At the DFT-r2SCAN level, Hg4SSe3 [R3m] shows a V/N of 28.7 Å³/atom. At the DFT-PBEsol level, Nb2TiSiC4 [P3m1] (+2.4% strain applied along the [11-20] axis) shows a V/N of 12.7 Å³/atom. At the MACE-MPA-0 (machine-learned potential) level, CsAuHgTe2 [Cmme] shows a wavenumber of the lowest-lying optical phonon at the Brillouin zone centre (negative if imaginary) of 10.85 cm-1. At the DFT (LDA) level, ScInGa2N4 [Cm] (at the lattice parameters of ScInAl2N4) shows a computed minimum direct energy gap of 1.774 eV. At the DFT-r2SCAN level, TaNbW2BC [P1] shows a mean interatomic distance between boron and its 6 nearest neighbouring atoms of 2.187 angstrom. According to DFT-PBEsol, InB3P2Sb2 [Cmm2] (remark: without LO-TO splitting) has a highest optical phonon frequency at Γ of 837 cm-1. According to DFT-r2SCAN, SrGeF6 [Fm-3m] (biaxial ε∥ = +1.2%, (111) plane) has a computed electronic band gap of 7.26 eV. When unstrained HfO2 (phase not stated) is measured, the smallest direct gap is 5.9 eV. According to DFT-PBEsol, o-HfO2 [Pca21] (-2% strain applied along the [010] axis) has a computed minimum direct energy gap of 4.467 eV.